formula, system, method, remark, ionisation constant pKa at 25 °C
the aqueous equilibrium [Au(CH3N5)(OH)(H2O)2]²⁺ ⇌ [Au(CH3N5)(OH)2(H2O)]⁺ + H⁺, "ligand, in any protonation state: 5-aminotetrazolate", LC-ωPBE-D3(BJ)/SMD//B3LYP-D4 with no outer waters and a literature proton hydration energy, the same calculation in ωB97M-V/SMD missed its lab check; the method's mean absolute error on like measurements is 4.1 log units, -6.9